{"formula": "C", "sg": "Fd-3m", "case": "(S_C + S_C) complex, defect charge -2, Cs point symmetry", "xc": "HSE06 at r2SCAN's lattice", "mean distance from S to 2 C neighbours (for the defect's S, 96-site cell, one k-point) [Å]": 1.668}